Computed values

Sr₂Pt₄NiSi₃ in P-4m2, tetragonal, neutral Si vacancy (VSi) (4-fold site), 30-atom cell, from the pure elements | PBEsol | defect formation energy 2.01 eV
SrMg₆Sn₂ in P4/mmm, tetragonal, neutral Mg vacancy (VMg) (site 3 of 3), 36-atom cell, from the pure elements | PET-OMat-S (machine-learned potential) | defect formation energy 0.72 eV
Y₃PtAl₃Ge₂ in P-62m, hexagonal, neutral native Pt interstitial (Ptᵢ), 27-atom cell, from the pure elements | r²SCAN | defect formation energy 1.76 eV
PrBi₂O₄I in P4/mmm, tetragonal, neutral I vacancy (VI), 32-atom cell, from the pure elements | MS0 (remark: doubtful: it includes the strain energy of another functional's geometry) | defect formation energy 2.68 eV
ordered GaSe₀.₃₇₅S₀.₆₂₅ in P1, triclinic, neutral Ga vacancy (VGa) (site 3 of 8), 32-atom cell, from the pure elements | r2SCAN+D3(BJ) (remark: doubtful) | defect formation energy 2.77 eV
CsH₄AlO₂F₄ in C2/c, monoclinic, neutral native Al interstitial (Alᵢ), 24-atom cell, from the pure elements | PBEsol | defect formation energy 2.05 eV
Sc₃PtZn₃Si₂ in P31m, trigonal, neutral Sc vacancy (VSc), 27-atom cell, from the pure elements | PET-OMat-S (machine-learned potential) | defect formation energy 3.37 eV
In₆AlSb₇ in I-4m2, tetragonal, neutral Sb vacancy (VSb) (site 1 of 4), 28-atom cell, from the pure elements | HSE06 (remark: doubtful: it includes the strain energy of another functional's geometry) | defect formation energy 2.45 eV